{"compound": "polar orthorhombic (Pca21) ZrO2 with Sb on 18.8% of the cation sites and compensating vacancies on 4.69% of the O sites", "system": "stress-free, one quasi-random Zr26Sb6O61 cell", "method": "HSE06", "remark": "not checked against measurements", "orientationally averaged ε_∞": 4.88}